tetragonal BeLi2O4Si in I-4, No. 82 / DFT (r2SCAN) / depth of the hole polaron level 2.54 eV / hole self-trapping energy 1.00 eV
trigonal In2O9Sc4 in P-3c1, No. 165 / DFT (r2SCAN) / depth of the hole polaron level 1.37 eV / hole self-trapping energy 0.41 eV
monoclinic BaGeO3 in P21/c, No. 14 / DFT (r2SCAN) / depth of the hole polaron level 2.51 eV / hole self-trapping energy 0.92 eV
α-Al2O3 in R-3c / DFT (r2SCAN) / depth of the hole polaron level 2.34 eV / hole self-trapping energy 0.80 eV
rhombohedral Bi3InO6 in R-3, No. 148 / DFT (r2SCAN) / depth of the hole polaron level 1.16 eV / hole self-trapping energy 0.47 eV
La2Te4O11 in C2/c / DFT (r2SCAN) / depth of the hole polaron level 1.57 eV / hole self-trapping energy 0.46 eV / O-site self-trapped hole (STH) level above the valence band edge 0.00 eV
NaGe2N3 in Cmc21 / DFT (r2SCAN) / depth of the hole polaron level 1.17 eV / hole self-trapping energy 0.42 eV
orthorhombic Ba2Ga6O11 in Pnnm, No. 58 / DFT (r2SCAN) / depth of the hole polaron level 2.19 eV / hole self-trapping energy 0.989 eV
cubic Al5Bi3O12 in Ia-3d, No. 230 / DFT (r2SCAN) / depth of the hole polaron level 0.98 eV / hole self-trapping energy 0.303 eV
Na2MgCl4 in Pbam / r²SCAN+rVV10 / depth of the hole polaron level 2.78 eV / hole self-trapping energy 0.90 eV
orthorhombic BaMg2O3 in Immm, No. 71 / DFT (r2SCAN) / depth of the hole polaron level 1.48 eV / hole self-trapping energy 0.385 eV
trigonal GaO3Si in P-31m, No. 162 / DFT (r2SCAN) / depth of the hole polaron level 1.87 eV / hole self-trapping energy 0.51 eV / O-site self-trapped hole (STH) level above the valence band edge 0.00 eV
triclinic HfO8Zr3 in P1, No. 1 / DFT (r2SCAN) / depth of the hole polaron level 1.48 eV / hole self-trapping energy 0.47 eV / O-site self-trapped hole (STH) level above the valence band edge 1.48 eV
monoclinic Bi5NaO18Ta4 in Cm, No. 8 / DFT (r2SCAN) / depth of the hole polaron level 1.49 eV / hole self-trapping energy 0.472 eV
ilmenite MgO3Sn / DFT (r2SCAN) / depth of the hole polaron level 1.81 eV / hole self-trapping energy 0.672 eV
orthorhombic Y2TiO5 in Pnma / DFT (r2SCAN) / depth of the hole polaron level 1.92 eV / hole self-trapping energy 0.648 eV